Computed values

Calculations on a C atom (in C2H7O2Si; bonded to 3 H and O) of the adsorbed product of the step O-SiMe(OMe)2* + H2O → O-SiMe(OH)(OMe)* + MeOH (earlier: SiMe(OMe)3 binds at O-H and loses OMe as MeOH) on a-SiO2 functionalized with OH at 4.1 groups/nm² (θ = 0.69 nm⁻²) with r2SCAN ΔSCF on r2SCAN+rVV10 geometries (remark: its lab check passed, but had no case like this; one small patch, and a learned potential made the glass; the surface is metastable, as it has a lower form; the product may have lower forms) yield a C 1s BE (vs. E_vac of the adsorbate-free surface, one-point calibration to experiment) of 292.27 eV.